Rh₂O₃ (R3̄c) was studied in PET-OMATPES (a learned potential that was trained on r²SCAN), at its own relaxed structure and not DFT's, where its atomic volume equals 11 Å³/atom.
RhPb (P6/mmm) was studied in r²SCAN0, where its unit-cell edge length a equals 5.649 Å and its unit-cell edge length c equals 4.419 Å. Measurements on it find a = 5.678, c = 4.428 Å (CoSn type, X-ray diffraction).
Within LDA, KCl is found to have a low-frequency dielectric constant of 5. In the lab, it shows a static permittivity of 4.68 (temperature doubtful, printed as about 20 K).
Within rev-vdW-DF2, PtTe (R3̄m) is found to have a sound velocity, longitudinal of 2.98 km s⁻¹, a transverse sound velocity vt of 1.54 km s⁻¹ and a Debye temperature of 175 K.